[r2SCAN] BaBi2O4 (C2/m, monoclinic): ρ_calc = 6.83 g/cm³
[r2SCAN+rVV10] Ru2TiGe (Fm-3m): E_form = -0.8 eV per atom
[r2SCAN+rVV10] CdSbP (C2, monoclinic): net magnetization = 0.0 μB per atom
[r2SCAN] CuAu-I-type platinum manganese, element: Pt: mean screening shift of the Pt 4f7/2 core level = 0.68 eV
[HSEsol] Ag8BiRh7S16 (Cm, monoclinic): computed bandgap = 0.6 eV
[r2SCAN] Li3Ca2 (Fdd2, orthorhombic): net magnetization = 0.0 μB per atom
[r2SCAN+rVV10] ordered CdTe0.8Se0.2 (P3m1, trigonal), interstitial B atom (remark: with one Cd atom pushed out of its site): ΔV on adding one B atom = -3.0 Å^3
[r2SCAN] Sc4ZrN5 (Immm): bulk modulus B0 = 224 GPa
[r2SCAN] In2MoO6 (P42/mnm): net magnetization = 0.0 μB per atom
[r2SCAN+U ΔSCF, scaled to measurement] KSr2Si4O10F (P-1): estimated energy of the first Ce³⁺ 4f–5d absorption band = 3.60 eV
[HSE06] Li2Mg3Cl8 (C2/m, monoclinic): computed bandgap = 6.9 eV
[PBEsol] La11ScAu12Bi16 (P-4, tetragonal): E_form = -0.8 eV per atom
[r2SCAN] Pr2CuGa3(0001) slab (P6/mmm, hexagonal): surface energy γ = 1.3 J m⁻²
[r2SCAN] La3CdAlS7 (P63), (10-10) surface: valence band maximum below the vacuum level = 5.3 eV
[r2SCAN+rVV10] lithium nitrate (R-3c, rhombohedral): ρ_calc = 2.48 g/cm³, signed distance to the hull of all other phases (positive above) = -281 meV per atom, cohesive energy Ec = 4.06 eV per atom; vs experimental value: density = 2.38 g/cm³ (hexagonal)
[r2SCAN] ordered Mg0.8Zn0.2S (I-4m2, tetragonal): G-modulus = 23 GPa, tensile modulus = 62 GPa
[r2SCAN+rVV10] Ta6W(32-51) slab (R-3, rhombohedral): WF = 4.3 eV
[RPA on RPBE's orbitals, for r2SCAN+rVV10's lowest face] Ba2PtCu (Amm2, orthorhombic): surface formation energy calculated within the random-phase approximation (RPA) = 0.36 J m⁻²
[r2SCAN+rVV10] CaAl4 (I4/mmm): bulk modulus B0 = 61 GPa
[HSE06 with spin-orbit coupling where it matters, at 300 K] cubic double perovskite Ba2ScTaO6: n-type DOS effective mass md* at the HSE06 level = 1.16 m₀
[r2SCAN+rVV10] PrMnO4 (P21/c, monoclinic): E_form = -2.6 eV per atom
[HSE06 with spin-orbit coupling] cadmium oxide (Pm-3m, cubic): HSE06 band gap reduction due to spin-orbit coupling = 0.00 eV
[r2SCAN] MoGaGe(2-1-12) slab (P3212, trigonal): surface energy γ = 1.9 J m⁻²
[r2SCAN] Ba16PrAg8Sc7O32(310) slab (I4/mmm, tetragonal): surface energy γ = 0.9 J m⁻²